formula & symmetry & case & functional & result \\
\hline
hexagonal WSi2 & P6222 & +2% biaxial strain in the (11-20) plane, other dimensions held & PET-MAD-S 1.6 (machine-learned potential) & energy relative to the unstrained cell 16.23 meV/atom; mean in-plane stress, positive in tension 9.364 GPa \\
NiCu$_{2}$Zn & P4/mmm & uniaxially strained by +1.5% along [001] & PET-OMAD-S (machine-learned potential) & energy relative to the unstrained cell 0.956 meV/atom; uniaxial stress, positive in tension 1.804 GPa \\
rutile TiO2 & P42/mnm & +3% biaxial strain in the (100) plane, other dimensions held & r2SCAN meta-GGA & energy relative to the unstrained cell 31.50 meV/atom; mean in-plane stress, positive in tension 15.21 GPa \\
B2 NiAl & Pm-3m & -2% (110) biaxial strain & EAM (force field) & energy relative to the unstrained cell 9.996 meV/atom; mean in-plane stress, positive in tension -7.423 GPa \\
FePtPdNi & Pmmm & +3% biaxial strain in the (001) plane, other dimensions held & EAM (force field) & energy relative to the unstrained cell 26.95 meV/atom; mean in-plane stress, positive in tension 10.36 GPa \\
ordered Hf$_{0.5}$Ti$_{0.5}$S$_{2}$ & P-3m1 & uniaxially strained by +2.4% along [0001] & r²SCAN+rVV10 & energy relative to the unstrained cell 1.001 meV/atom; uniaxial stress, positive in tension 0.778 GPa \\
ordered Cd$_{0.5}$Hg$_{0.5}$Te & Pmc2$_{1}$ & uniaxially strained by +3.6% along [100] & PET-OMAD-S (machine-learned potential) & energy relative to the unstrained cell 4.406 meV/atom; uniaxial stress, positive in tension 1.149 GPa \\
ZnTe & P6$_{4}$22 & +2.25% biaxial strain parallel to (0001), zero out-of-plane strain & DFT (PBEsol) & energy relative to the unstrained cell 8.711 meV/atom; mean in-plane stress, positive in tension 2.483 GPa \\